Simulation summary

According to r2SCAN, intermetallic Nb2VMn3 (space group P4/mmm, no. 123) (remark: without LO-TO splitting) has an ω_max(Γ) of 344 cm-1.
According to SOGGA, NiAs-type PtSn (space group P63/mmc, no. 194) (remark: without LO-TO splitting) has an ω_max(Γ) of 196 cm-1.